ordered BaSe0.5S0.5 in R-3m, No. 166, F_Se by HSE06 (remark: further charges may be stable) => transition level above valence band (+1/0) 2.87 eV, transition level below conduction band (+1/0) 0.04 eV
Sr(SCN)2 in C2/c, No. 15, S_N by r²SCAN with HSE06 band edges => transition level above valence band (+1/0) 2.31 eV, transition level below conduction band (+1/0) 2.70 eV, transition level above valence band (0/-1) 3.29 eV, transition level below conduction band (0/-1) 1.72 eV, transition level above valence band (-1/-2) 3.43 eV, transition level below conduction band (-1/-2) 1.58 eV
Nb3SBr7 in P3m1, No. 156, V_Br, Wyckoff position 3d (0.5, 0.5, 0.23) by r²SCAN+rVV10 with HSE06 band edges (remark: further charges may be stable) => transition level above valence band (+1/-1) 1.34 eV, transition level below conduction band (+1/-1) 0.27 eV
ZnO, Cu_Zn–N_O complex by HSE06 => transition level above valence band (+3/+2) 0.56 eV, transition level below conduction band (+3/+2) 1.97 eV, transition level above valence band (+2/0) 0.76 eV, transition level below conduction band (+2/0) 1.77 eV, transition level above valence band (0/-1) 1.51 eV, transition level below conduction band (0/-1) 1.02 eV
GeSi2As3 in C2/m, As vacancy, site 4i at 0.34 0 0.95 by r²SCAN+rVV10 with HSE06 band edges (remark: further charges may be stable) => transition level above valence band (0/-1) 0.15 eV, transition level below conduction band (0/-1) 1.10 eV, transition level above valence band (-1/-2) 1.21 eV, transition level below conduction band (-1/-2) 0.04 eV
Cd2GeSiAs4 in I-4, As vacancy by DD-RSH-CAM (remark: further charges may be stable) => transition level above valence band (+1/-1) 0.42 eV, transition level below conduction band (+1/-1) 0.68 eV
HgBeS2 in Pna2_1, No. 33, S_i by r²SCAN with HSE06 band edges => transition level above valence band (+2/+1) 0.78 eV, transition level below conduction band (+2/+1) 1.80 eV, transition level above valence band (+1/0) 0.80 eV, transition level below conduction band (+1/0) 1.78 eV
chalcopyrite CuAlS2 in I-42d, Al on S's site by r²SCAN with HSE06 band edges => transition level above valence band (-1/-2) 3.04 eV, transition level below conduction band (-1/-2) 0.11 eV
ordered Mg0.5Cd0.5Te in R3m, No. 160, V_Te, site 3a: 0 0 0.88 by r²SCAN+rVV10 with HSE06 band edges => transition level above valence band (+2/0) 1.05 eV, transition level below conduction band (+2/0) 1.17 eV, transition level above valence band (0/-1) 1.75 eV, transition level below conduction band (0/-1) 0.47 eV, transition level above valence band (-1/-2) 1.89 eV, transition level below conduction band (-1/-2) 0.33 eV
tialite (Al2TiO5), Cl_O, on the 8f position with (x, y, z) = (0, 0.04, 0.62) by r²SCAN with HSE06 band edges => transition level above valence band (+1/0) 3.86 eV, transition level below conduction band (+1/0) 0.89 eV
ordered Hf0.5Zr0.5O2 in Pc, No. 7, Ga_Hf–Y_Zr complex, ordered alloy by PBE0 (remark: Ga_Hf–Y_Zr(-4) can rearrange into a lower defect; some electrons of Ga_Hf–Y_Zr(-4) may be the host's own; the host may rearrange around Ga_Hf–Y_Zr(-4)) => transition level above valence band (-2/-4) 5.86 eV
AgCu2PS4 in Pmn2_1, No. 31, S_i by DD-RSH-CAM => transition level above valence band (+1/0) 0.70 eV, transition level below conduction band (+1/0) 2.16 eV, transition level above valence band (0/-2) 2.43 eV, transition level below conduction band (0/-2) 0.43 eV
sperrylite (PtAs2), S_As by HSE06 (remark: further charges may be stable) => transition level above valence band (+1/0) 0.61 eV, transition level below conduction band (+1/0) 0.00 eV
chalcopyrite CuBSe2 in I-42d, No. 122, V_Cu by r²SCAN with HSE06 band edges => transition level above valence band (0/-1) 0.07 eV, transition level below conduction band (0/-1) 2.33 eV
baryte (BaSO4), Sm_Ba by r²SCAN with HSE06 band edges (remark: 4f levels left out) => transition level above valence band (+1/-1) 4.97 eV, transition level below conduction band (+1/-1) 3.15 eV, transition level above valence band (-1/-3) 5.95 eV, transition level below conduction band (-1/-3) 2.17 eV
zinc-blende MgS, V_S by HSE06 => transition level above valence band (+2/+1) 2.31 eV, transition level below conduction band (+2/+1) 2.21 eV, transition level above valence band (+1/0) 2.41 eV, transition level below conduction band (+1/0) 2.11 eV
Sc2Mo3O12 in Pbcn, No. 60, V_O, on the 8d position, fractional coordinates 0.24, 0.32, 0.49 by HSE06 (remark: further charges may be stable) => transition level above valence band (+2/+1) 3.56 eV, transition level below conduction band (+2/+1) 1.59 eV, transition level above valence band (+1/0) 3.97 eV, transition level below conduction band (+1/0) 1.17 eV
ordered Hg0.25Cd0.75S in P-43m, No. 215, S_i by r²SCAN+rVV10 with HSE06 band edges => transition level above valence band (+2/+1) 0.23 eV, transition level below conduction band (+2/+1) 1.43 eV, transition level above valence band (+1/0) 0.60 eV, transition level below conduction band (+1/0) 1.06 eV
La3CuSiSe7 in P63, Si vacancy by HSE06 (remark: further charges may be stable) => transition level above valence band (+2/0) 0.76 eV, transition level below conduction band (+2/0) 1.51 eV, transition level above valence band (0/-2) 1.20 eV, transition level below conduction band (0/-2) 1.08 eV, transition level above valence band (-2/-4) 1.65 eV, transition level below conduction band (-2/-4) 0.63 eV
YCuSe2 in C2/m, Y on Cu's site by HSE06 (remark: further charges may be stable) => transition level above valence band (+2/+1) 1.33 eV, transition level below conduction band (+2/+1) 0.64 eV
monoclinic ZrO2, Mg_Zr–Si_Zr complex by HSE06 (remark: some electrons of Mg_Zr–Si_Zr(-3) may be the host's own) => transition level above valence band (-2/-3) 5.05 eV, transition level below conduction band (-2/-3) 0.16 eV
α-TeO2 in P41212, interstitial Cu by HSE06 => transition level above valence band (+2/+1) 1.50 eV, transition level below conduction band (+2/+1) 2.65 eV, transition level above valence band (+1/-1) 2.83 eV, transition level below conduction band (+1/-1) 1.32 eV
YBO2Se in Cmc21, Se vacancy by r²SCAN with HSE06 band edges (remark: further charges may be stable) => transition level above valence band (+2/+1) 1.54 eV, transition level below conduction band (+2/+1) 1.74 eV, transition level above valence band (+1/0) 2.47 eV, transition level below conduction band (+1/0) 0.81 eV
2H-MoSeS in P6_3mc, No. 186, Se_Mo by HSE06 => transition level above valence band (0/-1) 0.73 eV, transition level below conduction band (0/-1) 0.63 eV
Ba2Sn in Pnma, No. 62, N_Sn by DD-RSH-CAM => transition level above valence band (+1/0) 0.16 eV, transition level below conduction band (+1/0) 0.08 eV
α-quartz SiO2, Mg_Si–Mg_Si complex by HSE06 (remark: Mg_Si–Mg_Si can rearrange into a lower defect) => transition level above valence band (0/-1) 3.02 eV, transition level below conduction band (0/-1) 4.76 eV, transition level above valence band (-1/-2) 4.19 eV, transition level below conduction band (-1/-2) 3.59 eV
Ag2ScInO4 in P-3m1, No. 164, H_i by r²SCAN with HSE06 band edges => transition level above valence band (+1/0) 2.13 eV, transition level below conduction band (+1/0) 0.05 eV
Mg2SiO4 in Cmc2_1, No. 36, H_i by r²SCAN with HSE06 band edges => transition level above valence band (+1/-1) 4.43 eV, transition level below conduction band (+1/-1) 2.31 eV
AgMg2AlTe4 in I-42m, No. 121, V_Al by r²SCAN+rVV10 with HSE06 band edges => transition level above valence band (0/-1) 1.05 eV, transition level below conduction band (0/-1) 1.62 eV, transition level above valence band (-2/-3) 1.94 eV, transition level below conduction band (-2/-3) 0.73 eV
MgAl2TiO6 in R3, Co on Mg's site by r²SCAN with HSE06 band edges => transition level above valence band (0/-1) 4.59 eV, transition level below conduction band (0/-1) 0.65 eV
Si, P_Si by HSE06 (remark: further charges may be stable) => transition level above valence band (+1/0) 1.12 eV, transition level below conduction band (+1/0) 0.03 eV [experiment: Si (Fd-3m): defect level above the valence band 1.056 eV (for P, donor), defect level below the conduction band 0.044 eV (for P, shallow donor)]
Sr7Hf(BO3)6 in R-3, No. 148, Al_Hf by HSE06 (remark: further charges may be stable) => transition level above valence band (0/-1) 0.83 eV, transition level below conduction band (0/-1) 5.30 eV